Simulation summary

Br2Cl3Cs2F (P3m1, No. 156) / r²SCAN / energy of mixing from CsBrF2 and CsBrCl2 in the P63/mmc structure 14.40 meV/atom
BrClCsF (P63mc, No. 186) / SCAN+rVV10 (remark: doubtful: it includes the strain energy of another functional's geometry) / energy of mixing from CsBrF2 and CsBrCl2 in the P63/mmc structure -0.987 meV/atom